Computed values

Calculations on Sr3Ge2Si2 (No. 71) with DFT (r2SCAN) yield an electrons per atom (filled shells, Ge 4s) of 1.5, a band centre from the Fermi level (filled shells, Ge 4s) of -8.84 eV, an electrons per atom (filled shells, Ge 4p) of 3.5, a band centre from the Fermi level (filled shells, Ge 4p) of -2.81 eV, an electrons per atom (filled shells, Si 3p) of 3.2 and a band centre from the Fermi level (filled shells, Si 3p) of -3.49 eV.
With DFT (r2SCAN), we obtain for La2Mg4NiAu (Amm2) an electrons per atom (filled shells, Au 5d) of 9.6 and a band centre from the Fermi level (filled shells, Au 5d) of -5.33 eV.
With r2SCAN+rVV10, we obtain for BiLaOS2 (No. 129) an electrons per atom (filled shells, Bi 6p) of 2.0, a band centre from the valence band top (filled shells, Bi 6p) of -3.35 eV, an electrons per atom (filled shells, O 2p) of 4.7, a band centre from the valence band top (filled shells, O 2p) of -1.93 eV, an electrons per atom (filled shells, S 3p) of 4.7 and a band centre from the valence band top (filled shells, S 3p) of -1.90 eV.
Calculations on AlPd6Fe (No. 65) with DFT (r2SCAN) yield an electrons per atom (filled shells, Fe 3d) of 6.3, a band centre from the Fermi level (filled shells, Fe 3d) of -4.02 eV, an electrons per atom (filled shells, Pd 4d) of 9.3, a band centre from the Fermi level (filled shells, Pd 4d) of -2.83 eV, an electrons per atom (filled shells, Al 3p) of 2.0 and a band centre from the Fermi level (filled shells, Al 3p) of -3.85 eV.